Relaxed structures from a DFT study of interstitial Au in GaAs (F-43m)

They can include metastable forms and reference structures, such as a clean host or a free molecule. Learned potentials proposed many of the starting structures, and made any amorphous part.

A periodic cell (As108AuGa108, charge -1), relaxed in HSE06:
217
Lattice="0 0 -17.0037 17.0042 0 0 0 -17.0043 0" pbc="T T T"
Ga 11.342 -16.999 -17.002
Ga 5.681 -11.326 -17.002
Ga 16.999 -11.342 -17.002
Ga 0.008 -5.69 -16.999
Ga 11.326 -5.681 -17.002
Ga 5.689 -0.008 -16.999
Au 16.5 -16.5 -16.82
Ga 1.144 -1.145 -15.93
As 7.093 -15.582 -15.584
As 12.752 -15.57 -15.593
As 15.57 -12.752 -15.593
As 4.27 -12.733 -15.588
As 9.915 -12.744 -15.587
As 1.416 -9.92 -15.588
As 7.095 -9.916 -15.585
As 12.744 -9.915 -15.587
As 4.268 -7.101 -15.588
As 9.915 -7.095 -15.585
As 15.582 -7.093 -15.584
As 1.447 -4.295 -15.597
As 7.1 -4.267 -15.588
As 12.733 -4.27 -15.588
As 4.295 -1.447 -15.597
As 9.92 -1.416 -15.588
As 1.471 -15.469 -15.516
As 15.469 -1.471 -15.515
Ga 5.674 -14.163 -14.168
Ga 11.334 -14.168 -14.175
Ga 2.835 -11.335 -14.168
Ga 8.503 -11.335 -14.167
Ga 14.168 -11.334 -14.176
Ga 0 -8.505 -14.166
Ga 5.676 -8.51 -14.166
Ga 11.335 -8.503 -14.167
Ga 2.845 -5.696 -14.167
Ga 8.51 -5.676 -14.166
Ga 14.163 -5.674 -14.168
Ga 5.696 -2.844 -14.167
Ga 11.335 -2.835 -14.168
Ga 8.505 0 -14.166
Ga 14.129 -16.998 -14.136
Ga 16.999 -14.129 -14.136
Ga 0.007 -2.868 -14.142
Ga 2.869 -0.006 -14.141
As 12.753 -12.753 -12.754
As 7.088 -12.748 -12.751
As 9.919 -9.919 -12.752
As 12.748 -7.087 -12.751
As 4.251 -4.251 -12.753
As 4.281 -15.576 -12.728
As 9.919 -15.583 -12.75
As 15.59 -15.59 -12.745
As 1.415 -12.721 -12.723
As 4.253 -9.918 -12.75
As 15.583 -9.919 -12.75
As 1.417 -7.093 -12.743
As 7.086 -7.086 -12.75
As 9.918 -4.252 -12.75
As 15.576 -4.281 -12.729
As 1.426 -1.426 -12.699
As 7.093 -1.417 -12.743
As 12.721 -1.415 -12.723
Ga 5.682 -17 -11.322
Ga 2.836 -14.165 -11.334
Ga 8.501 -14.168 -11.337
Ga 14.173 -14.173 -11.337
Ga -0.001 -11.318 -11.315
Ga 5.667 -11.337 -11.335
Ga 11.337 -11.337 -11.339
Ga 2.836 -8.505 -11.329
Ga 8.503 -8.503 -11.335
Ga 14.168 -8.501 -11.337
Ga 5.665 -5.665 -11.338
Ga 11.337 -5.667 -11.335
Ga 17 -5.682 -11.323
Ga 2.842 -2.842 -11.304
Ga 8.505 -2.836 -11.33
Ga 14.166 -2.836 -11.334
Ga 0.001 -0.001 -11.311
Ga 11.318 0.001 -11.315
As 1.42 -15.579 -9.91
As 7.09 -15.582 -9.914
As 12.751 -15.584 -9.915
As 4.251 -12.751 -9.917
As 15.584 -12.751 -9.915
As 9.917 -12.749 -9.923
As 1.419 -9.911 -9.905
As 7.085 -9.919 -9.92
As 12.749 -9.917 -9.923
As 4.253 -7.085 -9.918
As 9.919 -7.085 -9.92
As 15.582 -7.09 -9.914
As 1.416 -4.265 -9.907
As 7.085 -4.253 -9.918
As 12.751 -4.251 -9.917
As 4.265 -1.416 -9.907
As 9.91 -1.419 -9.905
As 15.579 -1.42 -9.91
Ga 0 -14.166 -8.496
Ga 5.665 -14.171 -8.501
Ga 11.332 -14.165 -8.506
Ga 2.834 -11.34 -8.5
Ga 8.5 -11.336 -8.503
Ga 14.165 -11.332 -8.506
Ga 0 -8.493 -8.504
Ga 5.669 -8.504 -8.503
Ga 11.336 -8.5 -8.503
Ga 2.836 -5.675 -8.495
Ga 8.504 -5.669 -8.503
Ga 14.171 -5.665 -8.501
Ga 0.001 -2.836 -8.497
Ga 5.675 -2.836 -8.495
Ga 11.34 -2.834 -8.501
Ga 2.836 -0.001 -8.497
Ga 8.493 0 -8.504
Ga 14.166 0 -8.496
As 4.253 -15.587 -7.082
As 9.899 -15.579 -7.103
As 15.587 -15.587 -7.082
As 7.08 -12.751 -7.088
As 1.417 -12.75 -7.082
As 12.746 -12.746 -7.093
As 4.252 -9.924 -7.089
As 9.917 -9.917 -7.089
As 15.579 -9.899 -7.103
As 1.418 -7.092 -7.086
As 7.087 -7.087 -7.089
As 12.751 -7.08 -7.088
As 4.252 -4.252 -7.085
As 9.924 -4.252 -7.089
As 15.587 -4.253 -7.082
As 1.416 -1.416 -7.08
As 7.092 -1.418 -7.085
As 12.75 -1.417 -7.082
Ga 11.307 -16.998 -5.699
Ga 2.828 -14.177 -5.661
Ga 8.494 -14.167 -5.671
Ga 14.163 -14.163 -5.677
Ga 5.663 -11.341 -5.667
Ga 11.333 -11.333 -5.67
Ga 16.998 -11.307 -5.699
Ga 2.836 -8.512 -5.675
Ga 8.502 -8.502 -5.67
Ga 14.167 -8.494 -5.671
Ga 0.004 -5.677 -5.672
Ga 5.671 -5.671 -5.673
Ga 11.341 -5.663 -5.667
Ga 2.836 -2.836 -5.664
Ga 8.512 -2.836 -5.675
Ga 14.177 -2.828 -5.661
Ga -0.001 0.001 -5.655
Ga 5.677 -0.004 -5.672
As 7.085 -15.586 -4.251
As 12.706 -15.58 -4.301
As 9.909 -12.748 -4.26
As 15.58 -12.706 -4.301
As 1.416 -9.921 -4.259
As 7.082 -9.921 -4.258
As 12.748 -9.909 -4.26
As 4.257 -7.1 -4.267
As 9.921 -7.082 -4.258
As 15.586 -7.085 -4.251
As 1.416 -4.266 -4.263
As 7.1 -4.257 -4.267
As 4.266 -1.416 -4.263
As 9.921 -1.416 -4.259
As 1.418 -15.587 -4.239
As 4.249 -12.757 -4.248
As 12.757 -4.249 -4.249
As 15.587 -1.418 -4.239
Ga 14.117 -16.989 -2.887
Ga 16.989 -14.117 -2.887
Ga 2.839 -5.689 -2.856
Ga 5.689 -2.838 -2.857
Ga 5.663 -14.178 -2.827
Ga 11.328 -14.162 -2.844
Ga 2.827 -11.34 -2.834
Ga 8.496 -11.336 -2.839
Ga 14.162 -11.328 -2.843
Ga 0 -8.508 -2.84
Ga 5.668 -8.508 -2.838
Ga 11.336 -8.496 -2.839
Ga 8.508 -5.668 -2.838
Ga 14.178 -5.663 -2.827
Ga 0.02 -2.844 -2.829
Ga 11.34 -2.827 -2.834
Ga 2.844 -0.019 -2.829
Ga 8.508 0 -2.839
As 15.386 -15.386 -1.625
As 4.333 -4.333 -1.467
As 1.465 -1.465 -1.46
As 4.255 -15.596 -1.408
As 9.921 -15.585 -1.42
As 1.41 -12.753 -1.423
As 7.085 -12.753 -1.419
As 12.688 -12.688 -1.429
As 4.253 -9.923 -1.421
As 9.9 -9.9 -1.429
As 15.584 -9.921 -1.42
As 1.421 -7.095 -1.427
As 7.104 -7.104 -1.429
As 12.753 -7.085 -1.419
As 9.923 -4.253 -1.421
As 15.596 -4.255 -1.408
As 7.095 -1.421 -1.427
As 12.753 -1.41 -1.423
Ga 2.923 -2.923 -0.086
Ga 8.506 -14.166 -0.001
Ga 2.852 -14.146 -0.001
Ga 14.105 -14.105 -0.038
Ga 11.298 -11.298 -0.003
Ga 2.838 -8.507 -0.002
Ga 8.503 -8.503 0
Ga 14.166 -8.506 -0.001
Ga 5.707 -5.707 0
Ga 14.146 -2.852 -0.001
Ga 8.507 -2.838 -0.002

A periodic cell (As108AuGa108, net moment 1 μB), relaxed in HSE06:
217
Lattice="0 0 -17.0037 17.0042 0 0 0 -17.0043 0" pbc="T T T"
Ga 5.676 -11.332 -17.001
Ga 8.489 -8.507 -17.002
Ga 0.004 -5.682 -16.998
Ga 5.709 -5.707 -16.997
Ga 5.686 -0.01 -16.994
Ga 0.887 -0.754 -16.249
As 7.094 -15.584 -15.583
As 12.745 -15.573 -15.597
As 15.579 -12.762 -15.6
As 4.267 -12.744 -15.583
As 9.911 -12.743 -15.586
As 1.417 -9.922 -15.588
As 7.085 -9.921 -15.582
As 12.75 -9.917 -15.587
As 4.264 -7.1 -15.585
As 9.901 -7.105 -15.58
As 15.587 -7.09 -15.584
As 1.465 -4.278 -15.61
As 7.094 -4.259 -15.583
As 12.697 -4.3 -15.577
As 4.265 -1.424 -15.58
As 9.916 -1.417 -15.587
As 1.544 -15.528 -15.486
As 15.395 -1.627 -15.377
Ga 5.692 -14.156 -14.164
Ga 11.328 -14.166 -14.173
Ga 16.985 -14.183 -14.164
Ga 2.83 -11.343 -14.169
Ga 8.507 -11.328 -14.164
Ga 14.173 -11.34 -14.174
Ga 0.002 -8.506 -14.167
Ga 5.669 -8.514 -14.163
Ga 11.344 -8.498 -14.166
Ga 2.851 -5.69 -14.163
Ga 8.5 -5.677 -14.161
Ga 14.178 -5.666 -14.167
Ga 5.681 -2.841 -14.163
Ga 11.317 -2.841 -14.163
Ga 8.505 0 -14.163
Ga 2.945 -16.961 -14.083
Ga 14.09 -16.995 -14.097
Ga 0.111 -2.874 -14.13
As 1.407 -12.758 -12.754
As 12.753 -12.754 -12.756
As 4.246 -9.926 -12.75
As 9.925 -9.913 -12.752
As 15.587 -9.922 -12.754
As 12.759 -7.081 -12.751
As 4.333 -15.557 -12.681
As 9.917 -15.584 -12.748
As 15.58 -15.6 -12.742
As 7.096 -12.739 -12.746
As 1.419 -7.091 -12.748
As 7.081 -7.092 -12.748
As 4.256 -4.255 -12.749
As 9.912 -4.261 -12.743
As 15.609 -4.26 -12.744
As 1.465 -1.394 -12.726
As 7.094 -1.421 -12.745
As 12.697 -1.427 -12.704
Ga 2.836 -14.162 -11.328
Ga 8.506 -14.164 -11.334
Ga 14.167 -14.169 -11.333
Ga 0.001 -11.337 -11.333
Ga 5.668 -11.334 -11.332
Ga 11.339 -11.334 -11.339
Ga 2.835 -8.507 -11.333
Ga 8.505 -8.502 -11.334
Ga 14.172 -8.503 -11.338
Ga 0 -5.68 -11.324
Ga 5.668 -5.673 -11.331
Ga 11.341 -5.67 -11.334
Ga 2.851 -2.841 -11.314
Ga 8.5 -2.843 -11.327
Ga 14.178 -2.837 -11.338
Ga 0.004 -0.006 -11.322
Ga 5.709 -0.007 -11.297
Ga 11.302 0.001 -11.301
As 1.42 -15.585 -9.915
As 7.101 -15.578 -9.904
As 12.749 -15.586 -9.915
As 15.586 -12.753 -9.918
As 4.249 -12.746 -9.915
As 9.921 -12.746 -9.922
As 1.416 -9.919 -9.918
As 7.085 -9.917 -9.92
As 12.752 -9.915 -9.924
As 4.249 -7.087 -9.917
As 9.92 -7.084 -9.92
As 15.585 -7.087 -9.917
As 1.419 -4.256 -9.914
As 7.081 -4.256 -9.913
As 12.759 -4.253 -9.923
As 4.264 -1.419 -9.905
As 9.901 -1.424 -9.899
As 15.587 -1.42 -9.914
Ga 0.001 -14.167 -8.5
Ga 5.667 -14.167 -8.504
Ga 11.335 -14.163 -8.506
Ga 2.834 -11.333 -8.501
Ga 8.502 -11.333 -8.504
Ga 14.168 -11.33 -8.509
Ga 0.002 -8.495 -8.509
Ga 5.669 -8.502 -8.502
Ga 11.337 -8.5 -8.504
Ga 2.835 -5.671 -8.497
Ga 8.505 -5.67 -8.502
Ga 14.172 -5.666 -8.501
Ga 0.002 -2.837 -8.498
Ga 5.669 -2.841 -8.49
Ga 11.344 -2.838 -8.506
Ga 2.837 0 -8.498
Ga 8.489 -0.002 -8.497
Ga 14.168 0.001 -8.5
As 4.258 -15.587 -7.088
As 9.893 -15.575 -7.111
As 15.586 -15.585 -7.084
As 1.417 -12.748 -7.086
As 7.079 -12.746 -7.091
As 12.75 -12.742 -7.094
As 4.249 -9.916 -7.088
As 9.917 -9.914 -7.09
As 15.581 -9.899 -7.105
As 1.416 -7.086 -7.085
As 7.085 -7.085 -7.088
As 12.752 -7.08 -7.089
As 4.246 -4.254 -7.078
As 9.925 -4.252 -7.091
As 15.587 -4.25 -7.082
As 1.417 -1.416 -7.082
As 7.085 -1.422 -7.083
As 12.75 -1.417 -7.087
Ga 2.843 -14.169 -5.676
Ga 8.492 -14.164 -5.677
Ga 14.163 -14.162 -5.678
Ga 5.665 -11.332 -5.672
Ga 11.332 -11.331 -5.673
Ga 17 -11.305 -5.7
Ga 2.834 -8.503 -5.671
Ga 8.502 -8.5 -5.671
Ga 14.168 -8.495 -5.674
Ga 0.001 -5.671 -5.668
Ga 5.668 -5.672 -5.67
Ga 11.339 -5.665 -5.671
Ga 2.83 -2.835 -5.661
Ga 8.507 -2.84 -5.676
Ga 14.173 -2.83 -5.664
Ga 5.676 -0.003 -5.673
Ga 11.286 0 -5.718
Ga 17.001 0 -5.668
As 1.437 -15.596 -4.261
As 7.087 -15.586 -4.256
As 12.668 -15.569 -4.332
As 4.253 -12.751 -4.253
As 9.901 -12.74 -4.264
As 15.587 -12.71 -4.294
As 1.417 -9.918 -4.256
As 7.079 -9.913 -4.258
As 12.75 -9.911 -4.262
As 4.249 -7.089 -4.259
As 9.921 -7.082 -4.258
As 15.586 -7.086 -4.252
As 7.096 -4.258 -4.265
As 12.753 -4.248 -4.25
As 4.267 -1.421 -4.26
As 9.911 -1.418 -4.262
As 1.407 -4.25 -4.246
As 15.579 -1.404 -4.242
Ga 14.079 -16.97 -2.932
Ga 0.067 -14.088 -2.916
Ga 2.875 -16.995 -2.841
Ga 5.679 -14.164 -2.84
Ga 11.314 -14.155 -2.849
Ga 2.843 -11.328 -2.836
Ga 8.492 -11.328 -2.841
Ga 14.163 -11.326 -2.842
Ga 0.001 -8.504 -2.837
Ga 5.667 -8.5 -2.838
Ga 11.335 -8.498 -2.841
Ga 2.836 -5.676 -2.842
Ga 8.506 -5.67 -2.84
Ga 14.167 -5.671 -2.836
Ga 5.692 -2.84 -2.848
Ga 11.328 -2.831 -2.838
Ga 16.985 -2.84 -2.822
Ga 8.504 0.001 -2.839
As 15.331 -15.268 -1.737
As 1.544 -1.518 -1.477
As 4.279 -15.589 -1.415
As 9.917 -15.583 -1.422
As 1.437 -12.743 -1.409
As 7.087 -12.748 -1.419
As 12.668 -12.673 -1.435
As 4.258 -9.916 -1.417
As 9.893 -9.893 -1.43
As 15.586 -9.92 -1.42
As 1.42 -7.089 -1.42
As 7.101 -7.1 -1.426
As 12.749 -7.089 -1.418
As 4.333 -4.323 -1.447
As 9.917 -4.256 -1.42
As 15.58 -4.262 -1.404
As 7.094 -1.421 -1.42
As 12.745 -1.407 -1.432
Au 15.73 -16.921 -0.084
Ga 11.33 -17.003 -0.002
Ga 2.875 -14.164 -0.01
Ga 8.504 -14.166 -0.001
Ga 14.08 -14.072 -0.035
Ga 11.286 -11.286 0
Ga 17.001 -11.337 0
Ga 2.837 -8.506 0
Ga 14.168 -8.504 -0.001
Ga 11.302 -5.703 -0.002
Ga 2.945 -2.921 -0.043
Ga 14.09 -2.907 -0.009
Ga 8.505 -2.841 0

A periodic cell (As108AuGa108, charge +1), relaxed in HSE06:
217
Lattice="0 0 -17.0037 17.0042 0 0 0 -17.0043 0" pbc="T T T"
Ga 14.143 -8.472 -16.997
Ga 2.834 -2.842 -17.002
Ga 5.696 -0.025 -16.995
Au 0.706 -13.474 -16.299
As 7.095 -15.592 -15.588
As 12.731 -15.598 -15.589
As 4.283 -12.761 -15.594
As 9.916 -12.752 -15.586
As 1.408 -9.889 -15.596
As 7.095 -9.913 -15.582
As 12.734 -9.9 -15.585
As 4.257 -7.075 -15.582
As 9.913 -7.079 -15.587
As 15.582 -7.076 -15.589
As 1.418 -4.254 -15.586
As 7.093 -4.258 -15.587
As 12.745 -4.256 -15.586
As 4.272 -1.439 -15.584
As 9.914 -1.424 -15.586
As 15.575 -1.441 -15.589
As 1.478 -15.769 -15.526
As 15.413 -12.688 -15.54
Ga 5.699 -14.171 -14.164
Ga 11.329 -14.169 -14.17
Ga 2.807 -11.362 -14.197
Ga 8.509 -11.331 -14.164
Ga 0.001 -8.473 -14.166
Ga 5.66 -8.51 -14.17
Ga 11.322 -8.485 -14.163
Ga 2.84 -5.662 -14.164
Ga 8.496 -5.676 -14.165
Ga 14.166 -5.663 -14.166
Ga 5.688 -2.85 -14.162
Ga 0.002 -2.842 -14.17
Ga 11.323 -2.847 -14.169
Ga 8.508 -0.005 -14.165
Ga 14.134 -0.036 -14.193
Ga 14.109 -11.223 -14.056
Ga 2.952 -0.067 -14.052
Ga 16.937 -14.242 -13.993
As 9.919 -15.586 -12.75
As 4.23 -9.94 -12.774
As 7.077 -7.094 -12.753
As 9.911 -4.26 -12.75
As 15.588 -4.251 -12.75
As 12.737 -1.433 -12.75
As 15.512 -15.662 -12.697
As 4.295 -15.565 -12.709
As 1.41 -12.761 -12.721
As 12.733 -12.751 -12.733
As 7.096 -12.748 -12.746
As 9.919 -9.913 -12.747
As 15.611 -9.877 -12.71
As 1.422 -7.075 -12.747
As 12.752 -7.08 -12.749
As 4.257 -4.251 -12.747
As 1.42 -1.439 -12.732
As 7.092 -1.419 -12.748
Ga 2.84 -14.17 -11.305
Ga 8.506 -14.171 -11.33
Ga 14.144 -14.163 -11.307
Ga 0.001 -11.332 -11.306
Ga 5.661 -11.337 -11.343
Ga 11.322 -11.329 -11.318
Ga 2.834 -8.51 -11.344
Ga 8.498 -8.501 -11.334
Ga 14.164 -8.476 -11.309
Ga 0 -5.665 -11.331
Ga 5.67 -5.674 -11.334
Ga 11.332 -5.667 -11.331
Ga 2.842 -2.85 -11.316
Ga 8.504 -2.839 -11.331
Ga 14.166 -2.84 -11.335
Ga 0.008 -0.025 -11.308
Ga 5.696 -0.008 -11.308
Ga 11.33 -0.004 -11.335
As 1.416 -15.592 -9.91
As 7.101 -15.586 -9.904
As 12.738 -15.594 -9.909
As 9.913 -12.753 -9.912
As 15.582 -12.755 -9.909
As 4.258 -12.748 -9.908
As 1.422 -9.913 -9.909
As 7.077 -9.919 -9.927
As 12.751 -9.914 -9.914
As 4.25 -7.094 -9.927
As 9.915 -7.085 -9.919
As 15.589 -7.07 -9.904
As 1.417 -4.258 -9.911
As 7.085 -4.255 -9.919
As 12.75 -4.251 -9.917
As 4.256 -1.419 -9.913
As 9.919 -1.42 -9.916
As 15.581 -1.431 -9.909
Ga 5.674 -14.171 -8.498
Ga 11.328 -14.171 -8.498
Ga 17.001 -14.174 -8.496
Ga 2.84 -11.331 -8.495
Ga 8.495 -11.332 -8.509
Ga 14.165 -11.332 -8.496
Ga 0 -8.497 -8.498
Ga 5.67 -8.501 -8.506
Ga 11.332 -8.498 -8.501
Ga 2.839 -5.676 -8.508
Ga 8.503 -5.668 -8.501
Ga 14.167 -5.658 -8.492
Ga 0 -2.842 -8.498
Ga 5.673 -2.839 -8.5
Ga 11.336 -2.835 -8.499
Ga 2.838 -0.005 -8.496
Ga 8.512 -0.005 -8.492
Ga 14.166 -0.005 -8.5
As 4.254 -15.586 -7.085
As 9.926 -15.591 -7.079
As 15.582 -15.592 -7.088
As 1.418 -12.752 -7.088
As 7.092 -12.753 -7.091
As 12.745 -12.752 -7.091
As 4.257 -9.913 -7.085
As 9.91 -9.915 -7.094
As 15.587 -9.916 -7.086
As 1.417 -7.079 -7.091
As 7.085 -7.085 -7.089
As 12.749 -7.081 -7.086
As 4.254 -4.26 -7.093
As 9.919 -4.251 -7.086
As 15.583 -4.243 -7.079
As 1.418 -1.424 -7.09
As 7.088 -1.42 -7.085
As 12.752 -1.418 -7.083
Ga 2.834 -14.169 -5.675
Ga 8.506 -14.171 -5.677
Ga 14.157 -14.175 -5.682
Ga 0.001 -11.336 -5.676
Ga 5.686 -11.329 -5.682
Ga 11.323 -11.335 -5.681
Ga 2.841 -8.485 -5.682
Ga 8.503 -8.498 -5.672
Ga 14.166 -8.5 -5.675
Ga -0.001 -5.663 -5.678
Ga 5.673 -5.667 -5.672
Ga 11.336 -5.665 -5.669
Ga 2.835 -2.847 -5.681
Ga 8.505 -2.835 -5.668
Ga 14.168 -2.827 -5.662
Ga 5.669 -0.004 -5.674
Ga 11.342 -0.003 -5.662
Ga 17 -0.012 -5.681
As 1.415 -15.598 -4.274
As 7.095 -15.594 -4.266
As 4.271 -12.751 -4.271
As 9.914 -12.752 -4.26
As 15.574 -12.754 -4.275
As 1.419 -9.9 -4.27
As 7.09 -9.914 -4.253
As 12.735 -9.914 -4.269
As 4.255 -7.08 -4.253
As 9.918 -7.081 -4.255
As 15.58 -7.073 -4.267
As 1.418 -4.256 -4.259
As 7.087 -4.251 -4.254
As 12.751 -4.247 -4.253
As 4.254 -1.433 -4.268
As 9.921 -1.418 -4.252
As 12.758 -15.587 -4.247
As 15.588 -1.411 -4.246
Ga 5.697 -14.163 -2.86
Ga 16.997 -14.174 -2.88
Ga 14.133 -11.356 -2.871
Ga 2.948 -11.223 -2.895
Ga 0.007 -8.472 -2.862
Ga 2.811 -0.036 -2.87
Ga 14.182 -16.992 -2.822
Ga 11.322 -14.175 -2.847
Ga 8.508 -11.332 -2.839
Ga 5.695 -8.476 -2.84
Ga 11.329 -8.5 -2.839
Ga 2.838 -5.663 -2.839
Ga 8.512 -5.658 -2.838
Ga 14.165 -5.666 -2.839
Ga 5.669 -2.84 -2.838
Ga 11.343 -2.827 -2.836
Ga 17 -2.848 -2.847
Ga 8.504 -0.005 -2.838
As 1.464 -12.688 -1.591
As 4.307 -15.662 -1.493
As 15.509 -9.857 -1.495
As 9.916 -15.592 -1.422
As 15.608 -15.566 -1.396
As 7.095 -12.755 -1.422
As 12.729 -12.754 -1.431
As 4.294 -9.877 -1.393
As 9.918 -9.916 -1.417
As 1.415 -7.076 -1.422
As 7.1 -7.07 -1.416
As 12.737 -7.073 -1.425
As 4.254 -4.251 -1.416
As 15.582 -4.254 -1.422
As 9.925 -4.243 -1.421
As 1.415 -1.441 -1.429
As 7.095 -1.431 -1.424
As 12.759 -1.411 -1.417
Ga 3.011 -14.242 -0.067
Ga 16.93 -11.159 -0.074
Ga 8.508 -14.174 -0.003
Ga 14.125 -14.174 -0.007
Ga 5.698 -11.332 0.001
Ga 11.328 -11.336 0.001
Ga 2.838 -8.473 0.001
Ga 8.506 -8.497 0
Ga 5.674 -5.665 0
Ga 11.327 -5.663 -0.001
Ga 17.001 -5.663 -0.004
Ga 8.506 -2.842 0
Ga 14.158 -2.848 -0.004
Ga 11.323 -0.012 -0.005
Ga 17 -0.047 -0.005
